With PBE+D3(BJ), we obtain for trigonal ordered WS0.5Se1.5 (space group No. 156) a volume of 19.5 A^3/atom.